Computed values

[GGA-PBEsol] TaNi9Sb2 (P4/mmm), neutral Ni vacancy (site 1 of 4), 48-atom cell: near-Fermi-level density of states (DOS, window half-width ≈ 0.4 eV) = 0.672 states/eV per atom
[N12] Rb₃RhF₆ (P1̄), Ti substitutional on Rh, site fraction 1/4: net magnetic moment of the simulation cell (spin only) = 1.002 Bohr magnetons, highest spin magnetic moment among all atomic sites = 0.811 Bohr magnetons
[rev-vdW-DF2] Y-124 (Cmmm), Co substitutional on Cu (site 1 of 2), dopant: Co, 25% (remark: doubtful): net magnetic moment of the simulation cell (spin only) = 1.946 Bohr magnetons, highest spin magnetic moment among all atomic sites = 1.556 Bohr magnetons
[DFT-LDA] Mg₃AlPb₁₁S₁₅ (Cm): calculated largest gap near E_F = 0.550 eV, calculated electronic gap between occupied and empty levels = 0.000 eV
[HSE06 hybrid DFT] Nb₅Mo₃ (P4/mmm), neutral Mo monovacancy (site 2 of 2), 32-atom supercell, Nb-rich conditions (remark: doubtful: it includes the strain energy of another functional's geometry): E_form = 2.76 eV
[r2SCAN meta-GGA] Pd₂CoNiSb₈ (P1̄): mean atomic volume = 21.7 Å3/atom
[DFT-LDA] Ni₃CuSn₃(010) slab (Cm), t_film = 8.1 Å: near-Fermi-level density of states (DOS, window half-width ≈ 0.2 eV) = 0.642 states/eV per atom
[HSE06 hybrid DFT] Cd₂Zn₂SeTe₃ (C2), S substitutional on Te (site 1 of 2), site fraction 1/12: calculated largest gap near E_F = 1.673 eV, calculated electronic gap between occupied and empty levels = 1.673 eV
[r2SCAN+rVV10] Ca3MgN (Pm-3m), Bi substituting for Mg, 1 in 8: substitution energy E_sub = -2.92 eV
[GGA-PBEsol] Co₂Pd₂Ni₃(112̄0) slab (R3m), t_film = 5.1 Å (remark: doubtful): near-Fermi-level density of states (DOS, window half-width ≈ 0.2 eV) = 1.480 states/eV per atom
[r2SCAN meta-GGA] Nb₁₄WPt (Cmmm): a = 6.533 Å, unit-cell parameter b = 9.371 Å, unit-cell parameter c = 9.193 Å
[BEEF-vdW] Ca₂PdPtIn (C2): calculated energy band gap = 0.00 eV
[r2SCAN meta-GGA] molybdenum(III) oxide(112̄0) slab (R3̄c), t_film = 9.3 Å: WF = 4.03 eV
[GGA-PBEsol] Pb₃Zn₂S₅ (C2/m): direction-averaged hole mass m_h (harmonic mean) = 0.256 m_e, arithmetic mean of the Voigt and Reuss shear moduli = 17.76 GPa, E_VRH = 45.28 GPa, Poisson's ratio (Hill) = 0.275, isotropic aggregate V_P = 3.025 km/s
[N12] Ti₂GaN MAX phase, Sb substitutional on Ti, site fraction 1/16: near-Fermi-level density of states (DOS, window half-width ≈ 0.4 eV) = 0.489 states/eV per atom
[optB86b-vdW] ZrNi5As (P4/mmm), neutral As vacancy, 28-atom cell, from the pure elements (remark: doubtful: it includes the strain energy of another functional's geometry): E_form = 1.94 eV